Simulation summary

With a collision-limit estimate on ωB97M(2)//PBE0-D3(BJ), we obtain for the gas-phase reaction TaO(OMe)3 → TaO(OMe)2 + OMe (remark: not checked against measurements) a log10 of an upper bound on the high-pressure rate constant in s⁻¹ at 200 °C of -33.1, a log10 of an upper bound on the high-pressure rate constant in s⁻¹ at 300 °C of -23.9 and a log10 of an upper bound on the high-pressure rate constant in s⁻¹ at 400 °C of -17.4.